Calculated properties

| Crystal | Case | Method | Remark | Result |
|---|---|---|---|---|
| SiO2/Si(001) under 1.5% biaxial compressive strain | Si atom (bonded to 3 O at 1.61 to 1.64 Å and 1 Si at 2.39 Å; 1.2 Å from the defect's centre; 3.3 Å into the amorphous SiO2 from the interface) at an O vacancy (charge 0; 2.7 Å into the amorphous SiO2 from the interface) in a stack | PBEsol ΔSCF on HSE06 geometries | atoms' shifts narrowly missed their lab check; one small model of the interface; the frozen core made Si's shifts 12% too large in test molecules; includes this model's interface dipole | core-level Si 2p binding-energy shift (relative to the mean line inside the Si without the defect) 2.91 eV; initial-state part of the Si 2p shift (relative to the mean line inside the Si without the defect) 1.19 eV; final-state (screening) part of the Si 2p shift (relative to the mean line inside the Si without the defect) 1.72 eV |
| SiO2 on GaN(1-100) | Si atom (bonded to 1 H at 1.44 Å and 3 O at 1.59 to 1.60 Å; bonded to the added H; 1.9 Å into the amorphous SiO2 from the interface) at an N vacancy with added 2 H (charge 0; spin moment 1 μB; 0.3 Å into the amorphous SiO2 from the interface) in a stack | HSE06 ΔSCF | atoms' shifts narrowly missed their lab check; one small model of the interface; the mean of any spin-split line; atoms move off their sites; a lower structure may be missing; the frozen core made Si's shifts 12% too large in test molecules | core-level Si 2p binding-energy shift (relative to the same atom without the defect) -0.27 eV |
| SiO2 on (11-20) 4H-SiC | Si atom (bonded to 2 O at 1.65 to 1.68 Å, 1 C at 1.88 Å and 1 Si at 2.37 Å; 1.5 Å from the defect's centre; 0.7 Å into the amorphous SiO2 from the interface) at an O vacancy (charge -2; 2.0 Å into the amorphous SiO2 from the interface) in a stack | PBEsol ΔSCF on HSE06 geometries | atoms' shifts narrowly missed their lab check; one small model of the interface; its carriers may lie in a trap of the stack's own; the defect has rebonded away from its first site; the frozen core made Si's shifts 12% too large in test molecules | core-level Si 2p binding-energy shift (relative to the same atom without the defect) -1.60 eV; initial-state part of the Si 2p shift (relative to the same atom without the defect) -1.22 eV; final-state (screening) part of the Si 2p shift (relative to the same atom without the defect) -0.38 eV |
| SiO2 on Si0.75Ge0.25(110) strained to Si | Si atom (bonded to 4 O at 1.59 to 1.63 Å; 3.4 Å from the defect's centre; 2.5 Å into the amorphous SiO2 from the interface) at interstitial H (charge -1; 0.1 Å into the Si0.75Ge0.25 from the interface) in a stack | HSE06 ΔSCF | atoms' shifts narrowly missed their lab check; one small model of the interface; the frozen core made Si's shifts 12% too large in test molecules | core-level Si 2p binding-energy shift (relative to the same atom without the defect) -0.76 eV |
| SiO2/Si3N4 interface | Si atom (bonded to 4 N at 1.79 to 1.88 Å and 1 Si at 2.40 Å; bonded to the added Si; 6.2 Å into the amorphous Si3N4 from the other interface) at interstitial Si (charge 0; 6.6 Å into the amorphous Si3N4 from the interface) in a stack | r2SCAN ΔSCF on HSE06 geometries | atoms' shifts narrowly missed their lab check; one small model of the interface; includes a wider rearrangement of the stack; a bond of the stack has broken; the frozen core made Si's shifts 12% too large in test molecules | core-level Si 2p binding-energy shift (relative to the mean line inside the amorphous Si3N4 without the defect) -0.79 eV |